Calculations on Li8Sr2Al2Sb2Se5 (R-3m) with r²SCAN yield a bulk modulus of 40 GPa.
With r²SCAN, we obtain for Mg4CrRhV6O16 (R-3m) a bulk modulus of 178 GPa.
Calculations on LiPaO3 (Cmcm) with r2SCAN+rVV10 yield a bulk modulus of 142 GPa.
Calculations on CdS2 (P21/c) with r2SCAN+rVV10 yield a bulk modulus of 70 GPa.
With r²SCAN, we obtain for CsSc8Al2N3Te2 (P4/mmm) a bulk modulus of 59 GPa.
Calculations on HfNi4Pt (F-43m) with r²SCAN yield a bulk modulus of 225 GPa.
Calculations on CaZr20Nb6N27 (Fm-3m) with r²SCAN yield a bulk modulus of 268 GPa.
Calculations on Ca3CdO4 (Cmmm) with r2SCAN+rVV10 yield a bulk modulus of 127 GPa.
Calculations on Mn2Ni3Sn2 (P-4m2) with r²SCAN yield a bulk modulus of 129 GPa.
Calculations on Cs2Ni(CN)4 (C2/m) with r²SCAN yield a bulk modulus of 12 GPa.
With r²SCAN, we obtain for LiHgAl3Si3O12 (P63) a bulk modulus of 57 GPa.
With r²SCAN, we obtain for MgSc2Ga2O7 (Pm) a bulk modulus of 182 GPa.